Calculated properties

Within r2SCAN on r2SCAN+rVV10 geometries, a C atom (in C13H17O4Zr; bonded to H, O and 2 C; one of 2 alike) of the adsorbed product of the step O-Zr(MeCp)2(OMe)* + O3 → O-Zr(MeCp)(OMe)(MeCpO3)* (earlier: Zr(MeCp)2Me(OMe) binds at O-H and loses Me as CH4) on SiO2(101) (α-cristobalite, single SiOH: 4.9 nm⁻²) (0.61 nm⁻² coverage) (remark: the product may have lower forms) is found to have a Q_Bader of C (ground state) of 0.41 e, a Bader charge on C in the core-hole state, including the charge of the hole of -0.59 e, a screening electrons gained by the adsorbate with the core hole (Bader count, which overstates charge transfer) of 0.07 and an initial-state ΔBE(C 1s) range across like atoms (max − min) of 0.23 eV.
Within r²SCAN, Bi substituting for As at the Ga core of the Lomer edge dislocation in cubic gallium(III) arsenide in F-43m, no. 216 (Burgers vector 1/2⟨110⟩, line along ⟨110⟩, glide plane (001), core structure: 5/7 ring, one defect per 16.0 Å of line) (remark: this method missed its lab check in Si; the crystal between the cell's cores is strongly sheared) is found to have a defect–dislocation binding energy at EF = EV + 0.24 eV, positive for attraction of 1.09 eV and a defect–dislocation binding energy at EF = EV + 0.37 eV, positive for attraction of 1.09 eV.